| crystal | case | theory | remark | base-10 logarithm of the per-site reverse rate constant in s⁻¹ at 300 °C and unit coverages |
|---|---|---|---|---|
| the reaction HCOOH* → COOH* + H* on Ru(10-15) precovered with 8.9 CO per nm² | 1.35 nm² cell | harmonic transition-state theory on RPBE//rev-vdW-DF2 | the layer rearranges into a higher form than its reference, and a lower one may exist; the barrier may be too high, as the path starts above the reactants' lowest state; the search may have missed a lower arrangement of the layer | 6.9 |
| reaction RhCp(CO)2* → Rh(cyclo[CCHCHCHCH])(CO)2* + H* on Rh(111) precovered with 5.7 CO per nm² | 1.57 nm² of surface per periodic cell | harmonic transition-state theory on rev-vdW-DF2 | this method missed its lab check on clean surfaces' barriers; a ligand is bound by another atom than usual; an adsorbate's ring lies on the surface, and has nearly left its metal; the barrier may be too high, as the path starts above the reactants' lowest state | 2.9 |
| dissociation SiH4* → SiH3* + H* on the mixed Ni/Si-terminated NiSi(111) surface precovered with 1.9 dmap per nm² | 1.54 nm² cell, dmap: 1-dimethylamino-2-propoxide | harmonic transition-state theory on RPBE//rev-vdW-DF2 | the layer rearranges into a lower form than its reference; the layer has a lower arrangement that the search missed | -0.5 |